* low-density non-crystalline InGaZnO4 (mass density 4.75 g/cm³), O atom (neighbours Ga at 1.82 Å (which has 4 O), In at 2.09 Å (4 O), In at 2.13 Å (3 O); 3.35 Å from the defect) at an O vacancy holding one H (charge -1; as H on metal; the missing O was bonded to 1 In, 1 Ga and 1 Zn; nearest metals In at 2.0 Å, Zn at 2.0 Å, Ga at 2.0 Å, Ga at 3.0 Å and Zn at 3.7 Å): r²SCAN ΔSCF (remark: not checked against measurements; a learned potential made the glass; it may ionize in a larger cell; metals trap two of the electrons, and in HSE06 such forms are almost never as stable as charge +1; without the cell's charged background, about 0.2 eV higher per unit of positive charge) ΔEB(O 1s) with respect to the pristine-film O average -0.61 eV
* alpha-quartz SiO2, P dopant on a Si site paired with a Hf dopant on a Si site, charge +1, atom: O with 1 P at 1.51 Å and 1 Hf at 2.00 Å, 1.5 Å from the defect: PBEsol ΔSCF on r²SCAN geometries (remark: such values missed their lab check) EB(O 1s) − EB(O 1s, perfect crystal) 1.61 eV
* Si(110)–SiO2 interface, O atom (bonded to 2 Si at 1.64 to 1.67 Å with an angle of 120°; 1.5 Å from the defect's centre; 0.2 Å into the Si from the interface) at a Si vacancy (charge -1; spin moment 1 μB; 1.0 Å into the Si from the interface) in a stack: PBEsol ΔSCF on HSE06 geometries (remark: atoms' shifts narrowly missed their lab check; one small model of the interface; the mean of any spin-split line) O 1s core-level shift relative to the same atom in the defect-free structure -0.24 eV